First-principles data

* orthorhombic IrTaO5 (Pmma, No. 51): r2SCAN+rVV10 mean atomic volume 11.6 Å³/atom
* tetragonal HfInPo (P4/nmm, No. 129): r2SCAN+rVV10 ρ 9.25 g cm⁻³, formation energy with respect to competing phases 241 meV/atom, crystal binding energy relative to isolated atoms 4.14 eV/atom, electronic density of states at the Fermi level N(EF) 0.42 per eV per atom
* vacancy-ordered double perovskite Cs2PtI6: r2SCAN+rVV10 enthalpy of formation -0.97 eV/atom
* tetragonal HfGe2N4 (P4122, No. 91): r²SCAN ρ 8.14 g cm⁻³, formation energy with respect to competing phases 211 meV/atom, crystal binding energy relative to isolated atoms 5.28 eV/atom
* monoclinic CaFeO3: HSE06 enthalpy of formation -2.06 eV/atom
* orthorhombic BaY3InSi2 (Pnma, No. 62): r²SCAN (remark: the magnetic order is undecided) maximum local magnetic moment 0.16 μB, saturation magnetisation μ_0M_s 0.06 T, unsigned degree of spin polarisation at EF 18 %, energy gain of the FM state over the most stable alternative spin configuration 0.0 meV per magnetic atom
* monoclinic Ni6FeO7 (C2/c, No. 15): r2SCAN+U mean atomic volume 9.3 Å³/atom
* orthorhombic FeGa2Sn (Pccn, No. 56): r²SCAN enthalpy of formation 0.01 eV/atom
* trigonal MgRu (P321, No. 150): r²SCAN enthalpy of formation -0.07 eV/atom
* Sb2SiS6 (Fdd2): r2SCAN+rVV10 ρ 3.22 g cm⁻³, formation energy with respect to competing phases 15 meV/atom, crystal binding energy relative to isolated atoms 3.62 eV/atom
* triclinic Nb4Tc2O15 (P-1, No. 2): r²SCAN ρ 5.41 g cm⁻³, formation energy with respect to competing phases 33 meV/atom, crystal binding energy relative to isolated atoms 6.26 eV/atom
* orthorhombic Cs2AgSb (Cmcm, No. 63), (100)-oriented surface: r²SCAN surface formation energy 0.17 J m-2
* monoclinic ScGaSb2 (P2/m, No. 10): r2SCAN+rVV10 net magnetic moment μ 0.00 μB per atom
* Ni2Sc2O5 (Pbam): r2SCAN+U mean atomic volume 10.2 Å³/atom
* orthorhombic YFe2CAs (Cmcm, No. 63): r²SCAN maximum local magnetic moment 2.18 μB, saturation magnetisation μ_0M_s 0.00 T, unsigned degree of spin polarisation at EF 0.00 %, energy gain of the FM state over the most stable alternative spin configuration -312 meV per magnetic atom
* trigonal AlSnN (P3m1, No. 156): r2SCAN+rVV10 enthalpy of formation -0.95 eV/atom
* orthorhombic HfW2O6 (Pbcn, No. 60): r²SCAN net magnetic moment μ 0.00 μB per atom
* AlSbO4 (Cmmm): diffusion Monte Carlo on cohesion (with LDA's fixed nodes, against r2SCAN) change in cohesive energy on going from DFT to diffusion QMC 0.07 eV/atom
* monoclinic Ta2Se5 (P21/m, No. 11): r2SCAN+rVV10 enthalpy of formation -0.82 eV/atom
* tetragonal ZrNiP2 (P4/nmm, No. 129): r²SCAN mean atomic volume 14.5 Å³/atom
* monoclinic Cr2V2O2(BO4)(PO4) (C2, No. 5): r2SCANh maximum local magnetic moment 2.33 μB, saturation magnetisation μ_0M_s 0.00 T, energy gain of the FM state over the most stable alternative spin configuration -212 meV per magnetic atom
* hexagonal W3SiN6 (P-62m, No. 189): r²SCAN mean atomic volume 11.0 Å³/atom
* rhombohedral Ta2Mo2O11 (R-3m, No. 166): r2SCAN+rVV10 ρ 5.30 g cm⁻³, formation energy with respect to competing phases 16 meV/atom, crystal binding energy relative to isolated atoms 6.56 eV/atom
* CaNi3Se4 (Imm2): r²SCAN maximum local magnetic moment 1.27 μB